Computed values

According to transition-state theory on ωB97M-V//PBE0-D3(BJ), the gas-phase reaction La(iPrCp)3 + NH3 → La(iPrCp)2(NH2) + iPrCpH (remark: not checked against measurements; the saddle lies below the separated products; the barrier from the reactants' complex may be much higher) has a log10(k_obs/s⁻¹) under pseudo-first-order conditions, 100 Pa co-reactant, 200 °C of -8.5, a log10(k_obs/s⁻¹) under pseudo-first-order conditions, 100 Pa co-reactant, 300 °C of -6.6 and a log10(k_obs/s⁻¹) under pseudo-first-order conditions, 100 Pa co-reactant, 400 °C of -5.2.

According to transition-state theory with Eckart tunneling on ωB97M-V//ωB97X-D3(BJ), the homogeneous gas-phase protolytic reaction between SiH2Cl2 and (CH3)3CNH2 producing SiH2ClNHC(CH3)3 and HCl (remark: this method missed its lab check on rates) has a log₁₀ reaction probability per collision (100 °C, high-pressure limit) of -8.2, a log₁₀ reaction probability per collision (200 °C, high-pressure limit) of -7.7, a log₁₀ reaction probability per collision (300 °C, high-pressure limit) of -7.4 and a log₁₀ reaction probability per collision (400 °C, high-pressure limit) of -7.2.

At the DFT (r2SCAN) level, a Ga atom (bonded to 4 O at 1.82 to 1.89 Å) in amorphous multicomponent oxide with In, Ga and Zn cations in a mole ratio of 2:1:1 (sample 3, generated by quenching, no defect introduced) (remark: such values missed their lab check; a learned potential made the glass) shows a ⁷¹Ga NMR quadrupolar coupling parameter C_Q of 8.2 MHz and an EFG asymmetry parameter η of 0.64.

At the DFT (PBEsol) level, Bi_3/W2N(001), tetragonal β-Mo2N prototype, unterminated (most stable three-dimensional or standing geometry) (remark: the surface is metastable, as it has a lower form) shows a minimum Bi–Bi distance within the cluster of 2.91 Å, a shortest distance to a surface N atom of 2.82 Å, a total Bader charge of the cluster of -0.18 e, a sum of the Hirshfeld spin moments of the cluster atoms of 0.5 μB and an energy to detach the cluster from the support with its shape held frozen (positive if bound) of 3.90 eV.

At the hybrid DFT (HSE06) level, Mo_Li in ferroelectric lithium tantalate (atoms exchanged with reservoirs of the pure elements) (remark: a hybrid suits this metal reservoir poorly; not checked against measurements) shows a defect formation energy E^f for a mid-gap Fermi level of 0.76 eV, a defect charge state q (E_F at midgap) of 3 e, a defect formation energy of the +4 charge state for E_F at the valence band edge of -10.20 eV, a defect formation energy of the +3 charge state for E_F at the valence band edge of -7.47 eV, a defect formation energy of the +2 charge state for E_F at the valence band edge of -4.38 eV and a defect formation energy of the +1 charge state for E_F at the valence band edge of -0.05 eV.

At the r2SCAN+rVV10 level, one He atom in non-crystalline Nb2O5 (guest in the most stable position of one cell, its centre 2.95 Å from the nearest atom of the empty glass, nearest guest–host pair He–O at 2.95 Å) (remark: not checked against measurements; a learned potential made the glass) shows an incorporation energy E_inc (free-gas reference, negative means bound) of -0.04 eV and a ZPE term in the dissolution energy of 0.02 eV.

According to ωB97M-V//ωB97X-D3(BJ), the gas-phase dissociation NiCp⁺ → Ni + Cp⁺ (remark: not checked against measurements; unsure, as CCSD(T) disagrees) has a D(0 K) of 4.32 eV.

According to r2SCAN+SOC, LuNiB4 (Pbam, No. 55) (DFT-r2SCAN optimised structure, c_0 < a_0 < b_0) has a ballistic-limit conductance per cross-sectional area, current crossing the (001) plane of 0.583 ×10¹⁵ S/m², a ballistic-limit conductance per cross-sectional area, current crossing the (100) plane of 0.401 ×10¹⁵ S/m², a ballistic-limit conductance per cross-sectional area, current crossing the (010) plane of 0.290 ×10¹⁵ S/m², a ballistic-limit conductance per cross-sectional area, current crossing the (110) plane of 0.374 ×10¹⁵ S/m², a ballistic-limit conductance per cross-sectional area, current crossing the (101) plane of 0.547 ×10¹⁵ S/m² and a ballistic-limit conductance per cross-sectional area, current crossing the (011) plane of 0.569 ×10¹⁵ S/m².

According to transition-state theory on RPBE//r2SCAN+rVV10, the etch step *NbO + *F → NbOF(g) (the Nb is an adatom, and takes F from the terrace) on Nb(110) with 7.3 F/nm² on the terrace (cell area 1.23 nm²) (remark: not checked against measurements; its electronic state is in doubt; the products lie above the transition state) has a log10 of the rate constant of the barrier-crossing step at 25 °C, with k in s⁻¹ of 8.3, a log10 of the rate constant of the barrier-crossing step at 250 °C, with k in s⁻¹ of 10.4 and a log10 of the rate constant of the barrier-crossing step at 600 °C, with k in s⁻¹ of 11.5.

At the PBE0-D3(BJ) level, the gas-phase reaction AsMe2(OH) → AsMe2 + OH (remark: not checked against measurements) shows a bond dissociation enthalpy (BDE) at 298 K of 341.5 kJ mol⁻¹ and an entropy change of the reaction at 298 K and 1 bar of 152 J/(mol K).

At the ωB97M-V//ωB97X-D3(BJ) level, the gas-phase dissociative ionization e⁻ + Se(NEtMe)(OH) → Se(OH) + NEtMe⁺ (rearranged) + 2 e⁻ (remark: not checked against measurements) shows a thermochemical reaction threshold ΔE(0 K) of 7.38 eV.

At the ωB97M-V/SMD//B3LYP-D4 with no outer waters level, [HfCl(H2O)7]³⁺(aq) (dodecahedral, S = 0) shows a WBO(Hf–Cl) of 0.81, a lowest Hf–OH2 Wiberg bond index of 0.36 and a highest WBI among the Hf–H2O bonds of 0.44.

According to DFT (r2SCAN), a vacancy of Ca next to a vacancy of F in CaF2 (Fm-3m) (charge -1) (remark: such values missed their lab check, which had only other elements) has a F 1s initial-state CLS (binding-energy scale, perfect-crystal reference) of one atom at a distance of 2.3 Å from the defect centre of -1.01 eV, a F 1s core-electron binding energy shift ΔCEBE referenced to defect-free bulk (initial-state model, mean of 2 atoms at a distance of 2.4 Å from the defect centre) of -1.02 eV, a Ca 2p core-electron binding energy shift ΔCEBE referenced to defect-free bulk (initial-state model, mean of 3 atoms at a distance of 3.1 Å from the defect centre) of -0.45 eV, a F 1s core-electron binding energy shift ΔCEBE referenced to defect-free bulk (initial-state model, mean of 3 atoms at a distance of 3.2 Å from the defect centre) of -1.25 eV, a F 1s core-electron binding energy shift ΔCEBE referenced to defect-free bulk (initial-state model, mean of 3 atoms at a distance of 3.3 Å from the defect centre) of -0.13 eV and a F 1s initial-state CLS (binding-energy scale, perfect-crystal reference) of one atom at a distance of 3.8 Å from the defect centre of -1.30 eV.

At the LAK on r2SCAN geometries level, an O atom (bonded to 2 In and 2 Zn; 3.02 Å from the defect) at an O vacancy holding one H (charge +1; as H on metal; the missing O was bonded to 1 In and 2 Ga; nearest metals Ga at 1.7 Å, In at 2.2 Å, Ga at 2.5 Å, Zn at 3.0 Å and Ga at 3.5 Å) in amorphous InGaZnO4 with a low mass density of 5.53 g cm⁻³ (remark: such values missed their lab check; a learned potential made the glass) shows a C_Q(¹⁷O) of -4.05 MHz.

According to HSE06 on r2SCAN geometries, an O atom (bonded to 1 In and 2 Ga at 1.88 to 2.05 Å) in amorphous In-Ga-Zn oxide (In:Ga:Zn = 2:3:1) (defect-free, quenched sample 2) (remark: such values missed their lab check; a learned potential made the glass) has a C_Q(¹⁷O) of 6.74 MHz.

According to DFT (r2SCAN), the 108 O atoms in amorphous In-Ga oxide (In:Ga = 1:1) (defect-free, quenched sample 2) (remark: not checked against measurements; a learned potential made the glass) has a standard deviation of the initial-state O 1s core-level shift across atoms of 0.38 eV, a most negative initial-state O 1s XPS chemical shift from the mean binding energy of -0.96 eV and a highest O 1s binding energy shift from the atoms' average in the initial-state approximation of 1.05 eV.

According to DFT (LDA), Y,Ga-codoped polar orthorhombic (Pca2_1) Hf0.5Zr0.5O2 with Y on 6.25% and Ga on 6.25% of the cation sites and compensating vacancies on 3.12% of the O sites (fully relaxed, one Hf14Zr14Y2Ga2O62 SQS, uniform shift-across (SA) switching path through Pbcm, O passing through the cation planes) (remark: not checked against measurements) has an activation barrier for ferroelectric switching of 141.6 meV per formula unit, a ΔE(reversed − initial), same dopant site occupancy of 48.4 meV per formula unit and a half the switched polarization along c of 72.4 μC cm⁻².

According to ωB97M-V without VV10//ωB97X-D3(BJ), gaseous MoH2 (name: molybdenum dihydride) (remark: not checked against measurements) has a static isotropic electronic polarizability α_iso of 8.40 Å3.

According to LAK on r2SCAN geometries, an O atom (bonded to 1 Ga and 3 Zn; 3.85 Å from the defect) at interstitial H (charge +1; as a hydroxyl; nearest metals Zn at 2.5 Å, Zn at 2.5 Å, Zn at 2.6 Å, Zn at 2.7 Å and Ga at 3.2 Å) in amorphous In-Ga-Zn oxide (In:Ga:Zn = 1:1:4) (remark: such values missed their lab check; a learned potential made the glass) has a C_Q(¹⁷O) of 2.36 MHz.

At the DFT (r2SCAN) level, an In atom (bonded to 6 O; to 5 O without the defect; 2.72 Å from the defect) at interstitial H (charge +1; as a hydroxyl; nearest metals In at 2.7 Å, In at 2.7 Å, In at 2.8 Å, In at 3.0 Å and In at 3.1 Å) in amorphous multicomponent oxide with In, Ga and Zn cations in a mole ratio of 4:1:1 (remark: not checked against measurements; a learned potential made the glass; the structure isn't a minimum in HSE06; includes a lasting rearrangement of the glass; without the cell's charged background, about 0.2 eV higher per unit of positive charge; with the core hole its sign may differ) shows an In 1s binding energy shift without final-state effects, relative to the In average in the defect-free film of -0.56 eV and an In 1s BE shift (initial state only, same atom, defective minus pristine) of -0.14 eV.

At the transition-state theory on rev-vdW-DF2//r2SCAN+rVV10 level, the reaction MoO2Cl2 → MoO2Cl* + Cl* at a full inhibitor layer of N,N-dimethylaniline (bound by PhNMe2 → C8H10N* + ½ H2; 2.0 per nm²), less one molecule per cell, on Mo (110), bare (cell footprint 1.54 nm², gas pressure set to 10 Pa) (remark: not checked against measurements; a lower path may exist; from a constrained structure, not a true saddle; its electronic state is in doubt; the top may be a constrained point on the way into the layer; with estimated vibrations) shows a log10 of the rate constant from the adsorbed state in s⁻¹ at 400 °C of -12.7.

According to transition-state theory on rev-vdW-DF2//r2SCAN+rVV10, the reaction N-H* + Ru(EtCp)2 → N-Ru(EtCp)* + EtCpH (Ru(EtCp)2 = bis(ethylcyclopentadienyl)ruthenium) on amorphous Si3N4 with surface densities of 4.3 NH2 and 4.3 NH per nm² (cell footprint 1.16 nm², gas pressure set to 10 Pa) (remark: this method missed its lab check on sticking probabilities; a higher saddle may lie on the way; a lower path may exist; crowded by its periodic images; its edge-sharing tetrahedra may be unusually reactive; one patch of a glass that a learned potential made; the slab has a lower form) has a log10 of the net rate per site in s⁻¹ at 150 °C, for this reaction in the absence of competing ones of -20.1, a log10 of the net rate per site in s⁻¹ at 250 °C, for this reaction in the absence of competing ones of -16.5, a log10 of the net rate per site in s⁻¹ at 350 °C, for this reaction in the absence of competing ones of -14.1 and a log10 of the net rate per site in s⁻¹ at 450 °C, for this reaction in the absence of competing ones of -12.3.

According to scalar-relativistic Hartree-Fock, an isolated pair of neutral Ag and Hg atoms (lowest electronic state found, classical scattering by the repulsive part of the potential, by centre-of-mass energy) (remark: not checked against measurements) has a momentum transfer cross-section σ_mt at a collision energy of 100 eV of 5.85 Å², a momentum transfer cross-section σ_mt at a collision energy of 300 eV of 3.77 Å², a momentum transfer cross-section σ_mt at a collision energy of 1000 eV of 2.15 Å² and a momentum transfer cross-section σ_mt at a collision energy of 3000 eV of 1.21 Å².

According to r2SCAN+rVV10, the reaction O-H* + HfCp(OMe)3 → O-Hf(C5H5)(OMe)2* + MeOH (HfCp(OMe)3 = (cyclopentadienyl)trimethoxohafnium) on hydroxylated monoclinic ZrO2(-111) with 4.5 bridging OH nm⁻² (supercell area of 1.33 nm²) has an atoms-in-molecules (AIM) charge of the reacting H atom at the transition state of 0.63 e and an atoms-in-molecules (AIM) charge of the reacting Hf atom at the transition state of 2.58 e.

According to TASK on r2SCAN geometries, Al-doped 3C-SiC (F-43m, 4.5×10²⁰ cm⁻³, 0.926% of C sites substituted) (non-SOC calculation, ordered array of neutral impurities, host at its undoped r2SCAN lattice constants) (remark: not checked against measurements) has a shift due to doping of the lowest-lying minority-spin state of the split conduction band minimum (CBM) of -0.021 eV, a minority-spin spectral weight of the lowest CBM sublevel of 32 %, a shift due to doping of the second-lowest minority-spin level arising from the splitting of the conduction band minimum (CBM) of 0.028 eV and a CBM spectral weight in the second lowest of its split levels (minority spin) of 66 %.

At the transition-state theory on HSE06-D3(BJ)//r2SCAN+rVV10 level, the reaction NH2* + BuSH → SBu* + NH3 (BuSH = butanethiol) on aminated monoclinic HfO2(001), with 3.8 bridging NH2 and 3.8 bridging OH per nm² (1.06 nm² cell, gas at 10 Pa) (remark: r2SCAN+rVV10 missed its lab check on sticking probabilities; the slab has a lower form) shows an Arrhenius activation energy referenced to the adsorbed state at 250 °C of 0.44 eV, a log10 of the rate constant from the adsorbed state in s⁻¹ at 250 °C of 8.3, a log10 of the reverse rate constant in s⁻¹ at 250 °C of 10.6 and a log10 γ (γ = reaction probability per collision) at 250 °C of -1.4.

According to transition-state theory on ωB97M-V//r2SCAN+rVV10, the etch step (*O)3SiF + HF(g) → (*O)2SiF2 + *OH (HF breaking the Si-O back bond, with a neighbouring group of the surface as the proton's relay) on amorphous SiO2 with 4.1 OH per nm² (at a site where one Si atom starts bonded to F at 1.58, O at 1.60, O at 1.61, O at 1.63 Å, 1.45 nm² cell) (remark: r2SCAN+rVV10 missed its lab check on barriers; one patch of a glass that a learned potential made; one site of one small amorphous model; the reference surface relaxed to a lower form; the surface is metastable, as it has a lower form) has a log10 of the reaction rate per free site (s⁻¹) from the gas at 1 Torr and 25 °C of -4.3, a log10 of the reaction rate per free site (s⁻¹) from the gas at 1 Torr and 250 °C of -1.6, a log10 of the reaction rate per free site (s⁻¹) from the gas at 1 Torr and 600 °C of -0.2, a log10(k/s⁻¹) from the adsorbed state at 25 °C of -2.4, a log10(k/s⁻¹) from the adsorbed state at 250 °C of 3.8 and a log10(k/s⁻¹) from the adsorbed state at 600 °C of 7.1.

According to ωB97M-V//ωB97X-D3(BJ), an intermediate in the gas-phase ligand metathesis MoOCl4 + AlI3 → MoOCl3I + AlClI2 (spin multiplicity 1, containing both the breaking and the forming bonds) (remark: not checked against measurements) has an enthalpy change from the free reactants at 298 K of -71.7 kJ mol⁻¹.

According to HSE06 ΔSCF on r2SCAN geometries, In_Si-Se_Si in diamond cubic silicon (Fd-3m, No. 227) (charge +1, atom: Si with 3 Si at 2.34 to 2.36 Å and 1 Se at 2.45 Å, 2.5 Å from the defect) (remark: such values missed their lab check; one k-point can split like atoms by about 0.3 eV; the frozen core may make Si's shifts 10 to 20% too large) has a Si 2p binding energy shift with respect to the pristine bulk of 1.24 eV.

According to PBE0-D3(BJ)//ωB97X-D3(BJ), the gas-phase dissociative ionization e⁻ + Al(NMe2)2 → Al(NMe2) + NMe2⁺ + 2 e⁻ (remark: not checked against measurements; a ground state's spin is unsure; the ion is taken intact, though it has a lower isomer) has a thermochemical reaction threshold ΔE(0 K) of 10.66 eV.

At the hybrid DFT (HSE06) level, Zr on Al's site next to a vacancy of N in wurtzite AlN (P63mc) (in its lowest form at each charge) (remark: not checked against measurements) shows an Ω_rel at q = 0 of 6.2 Å3, a slope of the defect formation energy versus biaxial strain in the (001) plane (tensile positive) for charge state 0 of -168 meV/%, a strain derivative of the defect formation energy for uniaxial stress along [100] (tensile strain positive), charge state 0, minimum over defect orientations of -96 meV/% and a rate of change of the formation energy with uniaxial-stress tensile strain along [100], q = 0, highest value over orientations of -41 meV/%.

According to DD-PBE0, one N atom replacing one O atom in amorphous In-Zn oxide (In:Zn atomic ratio 2:1) (O site originally coordinated by Zn (2.09 Å) and three In (2.15, 2.17, 2.21 Å), E_F at the CBM, referenced to ½N2 and ½O2) (remark: a learned potential made the glass; not checked against measurements, and a related check on crystals missed; a single hole may be bound too weakly; one site in one model) has a formation energy at charge 0 of 4.68 eV.